[scalar-relativistic r²SCAN] free pair of neutral neon and cesium atoms, lowest electronic state found, classical scattering by the repulsive part of the potential, Ne striking Cs at rest, by laboratory energy (remark: not checked against measurements; the basis may hold a barely bound electron too tightly): nuclear stopping cross section per target atom at a projectile energy of 3456 eV = 393 eV Å²
[scalar-relativistic r²SCAN] free pair of neutral sulfur and indium atoms, lowest electronic state found, classical scattering by the repulsive part of the potential, In striking S at rest, by laboratory energy (remark: not checked against measurements; the basis may hold a barely bound electron too tightly): nuclear stopping cross section per target atom at a projectile energy of 13744 eV = 2920 eV Å²
[scalar-relativistic r²SCAN] free pair of neutral magnesium and lutetium atoms, lowest electronic state found, classical scattering by the repulsive part of the potential, Lu striking Mg at rest, by laboratory energy (remark: not checked against measurements): nuclear stopping cross section per target atom at a projectile energy of 820 eV = 670 eV Å², nuclear stopping cross section per target atom at a projectile energy of 2460 eV = 1150 eV Å², nuclear stopping cross section per target atom at a projectile energy of 8199 eV = 1960 eV Å², nuclear stopping cross section per target atom at a projectile energy of 24596 eV = 2960 eV Å²
[scalar-relativistic r²SCAN] free pair of neutral yttrium and platinum atoms, lowest electronic state found, classical scattering by the repulsive part of the potential, Y striking Pt at rest, by laboratory energy (remark: not checked against measurements): nuclear stopping cross section per target atom at a projectile energy of 146 eV = 309 eV Å², nuclear stopping cross section per target atom at a projectile energy of 437 eV = 623 eV Å², nuclear stopping cross section per target atom at a projectile energy of 1456 eV = 1220 eV Å², nuclear stopping cross section per target atom at a projectile energy of 4367 eV = 2030 eV Å²
[scalar-relativistic r²SCAN] free pair of neutral lithium and xenon atoms, lowest electronic state found, classical scattering by the repulsive part of the potential, Xe striking Li at rest, by laboratory energy (remark: not checked against measurements): nuclear stopping cross section per target atom at a projectile energy of 1992 eV = 479 eV Å², nuclear stopping cross section per target atom at a projectile energy of 5975 eV = 722 eV Å², nuclear stopping cross section per target atom at a projectile energy of 19918 eV = 992 eV Å², nuclear stopping cross section per target atom at a projectile energy of 59755 eV = 1170 eV Å²
[scalar-relativistic r²SCAN] free pair of neutral magnesium and osmium atoms, lowest electronic state found, classical scattering by the repulsive part of the potential, Mg striking Os at rest, by laboratory energy (remark: not checked against measurements): nuclear stopping cross section per target atom at a projectile energy of 113 eV = 85.3 eV Å², nuclear stopping cross section per target atom at a projectile energy of 338 eV = 155 eV Å², nuclear stopping cross section per target atom at a projectile energy of 1128 eV = 267 eV Å², nuclear stopping cross section per target atom at a projectile energy of 3383 eV = 403 eV Å²
[scalar-relativistic r²SCAN] free pair of neutral calcium and niobium atoms, lowest electronic state found, classical scattering by the repulsive part of the potential, Ca striking Nb at rest, by laboratory energy (remark: not checked against measurements): nuclear stopping cross section per target atom at a projectile energy of 143 eV = 244 eV Å², nuclear stopping cross section per target atom at a projectile energy of 429 eV = 447 eV Å², nuclear stopping cross section per target atom at a projectile energy of 1431 eV = 781 eV Å², nuclear stopping cross section per target atom at a projectile energy of 4294 eV = 1140 eV Å²
[scalar-relativistic r²SCAN] free pair of neutral zirconium and cesium atoms, lowest electronic state found, classical scattering by the repulsive part of the potential, Cs striking Zr at rest, by laboratory energy (remark: not checked against measurements): nuclear stopping cross section per target atom at a projectile energy of 246 eV = 703 eV Å², nuclear stopping cross section per target atom at a projectile energy of 737 eV = 1300 eV Å², nuclear stopping cross section per target atom at a projectile energy of 2457 eV = 2300 eV Å², nuclear stopping cross section per target atom at a projectile energy of 7371 eV = 3680 eV Å²
[scalar-relativistic r²SCAN] an isolated pair of neutral Mn and Ba atoms, lowest electronic state found, classical scattering by the repulsive part of the potential, Ba striking Mn at rest, by laboratory energy (remark: not checked against measurements): nuclear stopping cross section per target atom at a projectile energy of 350 eV = 614 eV Å², nuclear stopping cross section per target atom at a projectile energy of 1050 eV = 1170 eV Å², nuclear stopping cross section per target atom at a projectile energy of 3500 eV = 2150 eV Å², nuclear stopping cross section per target atom at a projectile energy of 10499 eV = 3400 eV Å²
[scalar-relativistic r²SCAN] free pair of neutral sulfur and rubidium atoms, lowest electronic state found, classical scattering by the repulsive part of the potential, Rb striking S at rest, by laboratory energy (remark: not checked against measurements): nuclear stopping cross section per target atom at a projectile energy of 367 eV = 590 eV Å², nuclear stopping cross section per target atom at a projectile energy of 1100 eV = 1040 eV Å², nuclear stopping cross section per target atom at a projectile energy of 3666 eV = 1640 eV Å², nuclear stopping cross section per target atom at a projectile energy of 10998 eV = 2330 eV Å²
[scalar-relativistic r²SCAN] free pair of neutral barium and mercury atoms, lowest electronic state found, classical scattering by the repulsive part of the potential, Hg striking Ba at rest, by laboratory energy (remark: not checked against measurements): nuclear stopping cross section per target atom at a projectile energy of 246 eV = 720 eV Å², nuclear stopping cross section per target atom at a projectile energy of 738 eV = 1410 eV Å², nuclear stopping cross section per target atom at a projectile energy of 2461 eV = 2770 eV Å², nuclear stopping cross section per target atom at a projectile energy of 7382 eV = 4650 eV Å²
[scalar-relativistic r²SCAN] an isolated pair of neutral Si and Pt atoms, lowest electronic state found, classical scattering by the repulsive part of the potential, Pt striking Si at rest, by laboratory energy (remark: not checked against measurements): nuclear stopping cross section per target atom at a projectile energy of 795 eV = 682 eV Å², nuclear stopping cross section per target atom at a projectile energy of 2384 eV = 1300 eV Å², nuclear stopping cross section per target atom at a projectile energy of 7946 eV = 2290 eV Å², nuclear stopping cross section per target atom at a projectile energy of 23839 eV = 3480 eV Å²